DFT results

[PET-OMAD-S (machine-learned potential)] ordered GaP₀.₂As₀.₈ (I-4m2): formation energy = -0.3 eV/atom
[DFT (PBEsol)] CaS₃ (P-42₁m): formation energy = -1.0 eV/atom
[DFT (LDA)] Zn₅BeTe₆ (P3m1) (remark: doubtful: it includes the strain energy of another functional's geometry): formation energy = -0.4 eV/atom
[hybrid DFT (HSE06)] GaHg₂NaS₄ (I-42m): formation energy = -0.7 eV/atom
[PET-MAD-S 1.6 (machine-learned potential)] PtGeTe (Pmn2₁): formation energy = -0.5 eV/atom
[DFT (PBEsol)] Cu₂NiSi (I4/mmm): formation energy = -0.2 eV/atom
[r2SCAN+rVV10] MoSnS₂Se₂ (P-6m2): formation energy = -0.5 eV/atom
[DFT (PBEsol)] PtTeSe₄ (C2/m) (remark: doubtful: it includes the strain energy of another functional's geometry): formation energy = -0.1 eV/atom
[hybrid DFT (HSE06)] ordered Mo₀.₂₅W₀.₇₅ (Immm): formation energy = 0.0 eV/atom
[DFT (PBEsol)] Ba4Sn3GeO12 (P1): formation energy = -2.2 eV/atom
[DFT (PBEsol)] EuScZn4 (Pmmm): formation energy = -0.3 eV/atom
[DFT (LDA)] Ca₂SbN₃ (C2/c) (remark: doubtful: it includes the strain energy of another functional's geometry): formation energy = -1.0 eV/atom
[rVV10] InMoOCl₄ (C2): formation energy = -1.3 eV/atom
[MACE-MPA-0 (machine-learned potential)] CdCu₂SiSeSTe₂ (P1): formation energy = -0.3 eV/atom
[DFT (r2SCAN)] PdZrSi (P-62m): formation energy = -1.0 eV/atom
[optPBE-vdW] Au₂HPS₄ (P1): formation energy = -0.2 eV/atom
[rVV10] PdNiCo₄Sc₆ (I4/mmm) (remark: doubtful: it includes the strain energy of another functional's geometry): formation energy = -0.5 eV/atom
[r2SCAN+rVV10] InZr₄O₂Se (P-6m2) (remark: doubtful: it includes the strain energy of another functional's geometry): formation energy = -1.7 eV/atom
[r2SCAN+D3(BJ)] ReCs₃O₄ (I-42m): formation energy = -1.8 eV/atom
[hybrid DFT (HSE06)] ZrSc₂In (P4/mmm) (remark: doubtful: it includes the strain energy of another functional's geometry): formation energy = -0.3 eV/atom
[vdW-DF] PtSnHfSe₆ (P312): formation energy = -0.6 eV/atom
[MS-PBEl] NiMnTiHf (P4mm): formation energy = -0.4 eV/atom
[SevenNet-l3i5 (machine-learned potential)] Ti6Zn2Al3In (I4mm): formation energy = -0.4 eV/atom
[hybrid DFT (HSE06)] kagome-staircase V₂Ni₃O₈: formation energy = -2.0 eV/atom
[OFR2] LaV2Si2C (P4/mmm): formation energy = -0.7 eV/atom
[PET-OMat-S (machine-learned potential)] RuIrTiGe (I-4m2): formation energy = -0.6 eV/atom
[BLYP] PbVO2H (P4/mmm) (remark: not the ground state): formation energy = -1.3 eV/atom
[r2SCAN+rVV10] Ba3PtAu2P3 (R32) (remark: doubtful: it includes the strain energy of another functional's geometry): formation energy = -1.1 eV/atom
[DFT (LDA)] Zn5S3SeTe (Imm2): formation energy = -0.7 eV/atom
[DFT (r2SCAN)] YSrB₂O₆ (R-3): formation energy = -2.9 eV/atom
[DFT (r2SCAN)] MnP-type NiSi (Pnma): formation energy = -0.5 eV/atom; vs experiment: formation enthalpy = -20.6 kcal/mol (298 K)
[hybrid DFT (HSE06)] VNi (P2/m): formation energy = -0.1 eV/atom